At the Hartree-Fock level, Sn$_{2}$BiSbTe$_{5}$ (P1, #1) (P1-type order, 67% pairs of dissimilar atoms) (remark: doubtful: it includes the strain energy of another functional's geometry) shows an energy relative to the Cm order of 24.32 meV/atom.
At the r²SCAN level, KTlCdSnSe$_{4}$ (I222, #23) (keeping the KTlCdSnTe$_{4}$ lattice) shows a mean distance to the nearest neighbour of 2.872 Å and a mean distance from the Se site to its 2 nearest neighbours of 2.675 Å.
According to GGA-PBEsol, SrLa2PbO6 (R-3) has a volume of 16.6 Å³/atom.
At the r²SCAN level, A-type Tb$_{2}$O$_{3}$ shows a largest spin moment on one atom of 5.837 μB.
According to r²SCAN, wurtzite-kesterite Ag$_{2}$ZnSiS$_{4}$ (at p = 6 GPa) has a mean electron mass of 0.24 m_e.
At the GGA-PBEsol level, baddeleyite-type TaNO shows a mean electron mass of 0.79 m_e.
According to DFT-LDA, Ga$_{3}$SbSe$_{2}$Te$_{4}$ (Pm, #6) has a mean electron mass of 0.36 m_e.
At the GGA-PBEsol level, RbIBr$_{2}$ (R-3m, #166) (+2.4% axial strain in the [0001] direction) shows a volume of 53.1 Å³/atom.
According to MACE-MPA-0 (machine-learned potential), ScHfZrTi5 (Amm2) has a volume of 19.2 Å³/atom.
According to GGA-PBEsol, MgGe$_{2}$O$_{5}$ (P-1, #2) has a hole mass (harmonic mean over directions) of 2.736 m_e.
At the PET-OMat-S (machine-learned potential) level, RhPt$_{3}$ (Pm-3m, #221) ((001) biaxial strain, ε = -1.2%) (remark: without LO-TO splitting) shows a top optical phonon of 201 cm-1.
According to r²SCAN, Ga$_{4}$PAs$_{3}$ (Amm2, #38) has a lattice constant a of 3.967 Å, a lattice constant b of 7.937 Å, a lattice constant c of 11.22 Å, a density of 5.025 g/cm³ and a mean distance to the nearest neighbour of 2.409 Å.